Computed values

Formula	System	Functional	Remark	Result
thermal atomic layer deposition of Ni2Si on the Ni-terminated (100) surface of δ-Ni2Si (lattice parameters b < a < c) by sequential exposure to Ni(PF3)4 and SiH3Cl	doses: 10 Pa for 2 s then 100 Pa for 10 s, with 5 s purges	a mean-field microkinetic model on r2SCAN+rVV10//rev-vdW-DF2 (worse than guessing on published processes)	this model missed its lab check; growth from the precursor alone may be false; saturation is unsure, as dense layers rebuild the surface; unlimited, CVD-like growth from an endless supply of gas, off the film's composition, with solid NiCl2 favoured	net Ni atom uptake per ALD cycle at 200 °C 1.4 atoms/nm²; net Si atom uptake per ALD cycle at 200 °C 0.0063 atoms/nm²
thermal ALD process for NiSi with Ni(PF3)4 as the first precursor and SiH3N(CH3)2 as the second reactant on Ni- and Si-co-terminated NiSi(111)	doses: 10 Pa for 2 s then 100 Pa for 10 s, with 5 s purges	a mean-field microkinetic model on RPBE//rev-vdW-DF2 (worse than guessing on published processes)	this model missed its lab check; saturation is unsure, as dense layers rebuild the surface; no growth of NiSi; that may be false, as this functional puts deposition too far uphill	net Ni atom uptake per ALD cycle at 300 °C 0.00 atoms/nm²; net Si atom uptake per ALD cycle at 300 °C 0.00 atoms/nm²; net Ni atom uptake per ALD cycle at 400 °C 0.00 atoms/nm²; net Si atom uptake per ALD cycle at 400 °C 0.00 atoms/nm²
thermal ALD of NiSi2 on Si-terminated NiSi2(111) using Ni(iPr-dad)2 followed by SiH2I2	doses: 10 Pa for 2 s then 100 Pa for 10 s, with 5 s purges, iPr-dad: 1,4-diisopropyl-1,4-diazabutadiene	a mean-field microkinetic model on rev-vdW-DF2 (worse than guessing on published processes)	this model missed its lab check; growth from the precursor alone may be false; the model has no sink for the precursor's carbon, so any that stays limits growth; some by-products' volatility is assumed; no growth of NiSi2, with solid SiC favoured; that may be false, as this functional puts deposition too far uphill; not yet steady	net Ni atom uptake per ALD cycle at 200 °C 0.00 atoms/nm²; net Si atom uptake per ALD cycle at 200 °C 0.00 atoms/nm²